| Crystal | System | Theory | Remark | Result |
|---|---|---|---|---|
| amorphous InGaZnO4 | In atom (neighbours O at 2.06, 2.19, 2.20 and 2.20 Å; nearest metal Zn at 3.00 Å; 2.22 Å from the defect) with the most spin in its sphere at an O vacancy (charge +1; the missing O was bonded to 1 In and 3 Zn; nearest metals Zn at 1.9 Å, Zn at 2.0 Å, In at 2.2 Å, Zn at 2.4 Å and Ga at 3.4 Å) | HSE06 on r2SCAN geometries | a learned potential made the glass; it may ionize in a larger cell; this form is never the stable one in HSE06 | Ns↑ − Ns↓ in the atom's PAW sphere 0.180 electrons; np↑ − np↓ within the atomic PAW sphere 0.048 electrons; d contribution to the atomic spin moment inside the PAW sphere 0.004 electrons |
| amorphous gallium-zinc oxide (2:1 Ga:Zn) | O atom (neighbours Ga at 1.80 Å (which has 3 O), Zn at 1.98 Å (5 O), Zn at 1.98 Å (5 O); 2.04 Å from the defect) at an O vacancy holding one H (charge 0; as H on metal; the missing O was bonded to 2 Ga and 1 Zn; nearest metals Ga at 1.6 Å, Ga at 1.8 Å, Zn at 2.1 Å, Ga at 3.2 Å and Ga at 3.3 Å) | r²SCAN | a learned potential made the glass; this form is never the stable one in HSE06 | Ns↑ − Ns↓ in the atom's PAW sphere 0.003 electrons; np↑ − np↓ within the atomic PAW sphere 0.070 electrons |
| amorphous In-Zn oxide (In:Zn = 1:3) | Zn atom (neighbours O at 1.96, 1.99 and 2.05 Å; H at 1.65 Å; nearest metal Zn at 3.02 Å; 1.65 Å from the defect) at an O vacancy holding one H (charge 0; as H on metal; the missing O was bonded to 2 In and 2 Zn; nearest metals Zn at 2.0 Å, In at 2.1 Å, In at 2.4 Å, Zn at 3.0 Å and Zn at 3.1 Å) | HSE06 on r2SCAN geometries | a learned potential made the glass; this form is never the stable one in HSE06 | Ns↑ − Ns↓ in the atom's PAW sphere 0.012 electrons; np↑ − np↓ within the atomic PAW sphere 0.015 electrons; d contribution to the atomic spin moment inside the PAW sphere 0.005 electrons |
| amorphous gallium-zinc oxide (1:1 Ga:Zn) | Ga atom (neighbours O at 1.83, 1.86 and 1.92 Å; nearest metal Zn at 2.84 Å; 1.91 Å from the defect) with the most spin in its sphere at an O vacancy holding one H (charge 0; as H on metal; the missing O was bonded to 2 Ga and 1 Zn; nearest metals Zn at 1.8 Å, Ga at 1.9 Å, Ga at 2.1 Å, Zn at 3.4 Å and Ga at 3.5 Å) | LAK on r2SCAN geometries | a learned potential made the glass; this form is never the stable one in HSE06 | Ns↑ − Ns↓ in the atom's PAW sphere 0.141 electrons; np↑ − np↓ within the atomic PAW sphere 0.127 electrons; d contribution to the atomic spin moment inside the PAW sphere 0.000 electrons |
| amorphous 1:3:2 indium-gallium-zinc oxide | Ga atom (neighbours O at 1.83, 1.85 and 1.90 Å; nearest metal Ga at 3.10 Å; 1.89 Å from the defect) with the most spin in its sphere at an O vacancy (charge +1; the missing O was bonded to 3 Ga; nearest metals Ga at 1.9 Å, Ga at 1.9 Å, Ga at 2.1 Å, Ga at 3.5 Å and Ga at 3.6 Å) | LAK on r2SCAN geometries | a learned potential made the glass; this form is never the stable one in HSE06 | Ns↑ − Ns↓ in the atom's PAW sphere 0.154 electrons; np↑ − np↓ within the atomic PAW sphere 0.122 electrons; d contribution to the atomic spin moment inside the PAW sphere -0.002 electrons |
| amorphous 1:2:1 indium-gallium-zinc oxide | Ga atom (neighbours O at 1.85, 1.85 and 1.86 Å; nearest metal Zn at 3.05 Å; 1.82 Å from the defect) with the most spin in its sphere at an O vacancy (charge +1; the missing O was bonded to 1 In, 2 Ga and 1 Zn; nearest metals Ga at 1.8 Å, Zn at 2.3 Å, Ga at 2.4 Å, In at 2.5 Å and Ga at 3.6 Å) | HSE06 on r2SCAN geometries | a learned potential made the glass; this form is never the stable one in HSE06 | Ns↑ − Ns↓ in the atom's PAW sphere 0.108 electrons; np↑ − np↓ within the atomic PAW sphere 0.110 electrons; d contribution to the atomic spin moment inside the PAW sphere 0.009 electrons |
| amorphous 2:1:1 indium-gallium-zinc oxide | H atom (neighbours Zn at 1.67 Å (which has 4 O), In at 1.94 Å (4 O); nearest O at 2.53 and 2.73 Å; H at 2.11 Å) at an O vacancy holding two H (charge +1; as two H on metals; the missing O was bonded to 1 In, 1 Ga and 2 Zn; nearest metals In at 1.8 Å, Zn at 2.2 Å, Zn at 2.2 Å, Ga at 2.3 Å and Zn at 3.5 Å) | r²SCAN | a learned potential made the glass; the structure isn't a minimum in HSE06; this form is never the stable one in HSE06 | Ns↑ − Ns↓ in the atom's PAW sphere 0.119 electrons |